Computed values

Compound  Space group  System  Functional  Energy relative to the unstrained structure [meV per atom]  Average in-plane stress (σxx + σyy)/2 (tensile > 0) [GPa]
hexagonal La7 Ni3  P6₃mc  ε_biax = +2% in the (101̄0) plane, all other strains zero  MACE-MPA-0 (machine-learned potential)  4.920  1.322
alpha-Zn3P2  P42/nmc  +1% biaxial strain in the (100) plane  DFT-PBEsol  1.329  1.176